Calculated properties

Formula	System	Method	Remark	Base-10 logarithm of the uptake rate on Mo(110) relative to Ta₂O₅ at 250 °C	Base-10 logarithm of the uptake rate on Mo(110) relative to Ta₂O₅ at 400 °C	Base-10 logarithm of the uptake rate on Mo(110) relative to Ta₂O₅ at 550 °C
bare Mo(110) surface relative to amorphous Ta₂O₅ with 4.7 OH nm⁻²	initial uptake of MoO2Br2 with no inhibitor, precursor at 10 Pa	transition-state theory on r2SCAN+rVV10 (no better than guessing on published processes)	this method missed its lab check on sticking probabilities; first steps on ideal surfaces, not a film's selectivity; one patch of a glass that a learned potential made; the slab has a lower form; this approach missed its lab check on selectivity; uptake on Mo(110) may be too high	0.0	0.0	0.1